{"formula": "Ca2SnPCl3", "sg": "P4/mmm", "case": "on the lattice of Ca2SnPBr3", "xc": "DFT (r2SCAN)", "mean distance to the nearest neighbour [Å]": 2.939, "mean distance from the Cl site to its 4 nearest neighbours [Å]": 2.958}
{"formula": "ordered Mg0.5Hg0.5Te", "sg": "Imma, orthorhombic", "xc": "DFT (r2SCAN)", "density [g/cm³]": 7.099, "mean distance to the nearest neighbour [Å]": 2.885, "lattice constant a [Å]": 8.584, "lattice constant b [Å]": 11.88, "lattice constant c [Å]": 8.807}
{"formula": "Ga4TeSeS2", "sg": "P3m1", "case": "+1.6% biaxial strain in the (0001) plane", "xc": "PBE+D3(BJ)", "calculated band gap [eV]": 0.27}
{"formula": "TiVO4", "sg": "P21/m, monoclinic", "case": "(100) plane strained biaxially by -1.5%", "xc": "PBE+U", "mean electron effective mass [electron masses]": 1.36}
{"formula": "Zr3Ag", "sg": "Pm-3m, cubic", "xc": "AM05", "lowest optical phonon at the zone centre (negative if imaginary) [cm⁻¹]": 119.3}
{"formula": "ScB4N5", "sg": "R3m, rhombohedral", "xc": "WC", "calculated smallest direct gap [eV]": 2.105}
{"formula": "MgTe", "sg": "F-43m, cubic", "xc": "DFT-PBE", "mean electronic relative permittivity": 5.554, "long-wavelength refractive index (mean over directions)": 2.357, "birefringence (extraordinary less ordinary index)": 0.000}
{"formula": "NiAs-type MoN", "sg": "P63/mmc", "xc": "vdW-DF2", "calculated band gap [eV]": 0.00, "measured": "MoN (phase not stated): band gap 0 eV (a metal, no gap)"}
{"formula": "CrAsO4", "sg": "I-4, tetragonal", "case": "in the AlAsO4 lattice", "xc": "DFT-PBE", "remark": "without LO-TO splitting", "highest zone-center phonon frequency [cm⁻¹]": 736}
{"formula": "Re3MoO12", "sg": "Cmmm, orthorhombic", "xc": "PET-OMat-S (machine-learned potential)", "shear modulus (Hill average) [GPa]": 125.3, "Young's modulus (Hill average) [GPa]": 317.3, "Poisson's ratio (Hill average)": 0.266, "longitudinal speed of sound in a polycrystal [km/s]": 7.822, "transverse speed of sound in a polycrystal [km/s]": 4.417, "elastic Debye temperature [K]": 611.6}
{"formula": "CaCdSSe", "sg": "Pmm2, orthorhombic", "xc": "DFT-PBE", "formation energy [eV per atom]": -1.20}
{"formula": "Ga2PAs", "sg": "P-4m2", "case": "+1% biaxial strain in the (100) plane, other dimensions held", "xc": "HSE06@PBE", "calculated band gap [eV]": 1.74, "measured": "unstrained GaP0.5As0.5 (alloy, F-43m): band gap 2.05 eV"}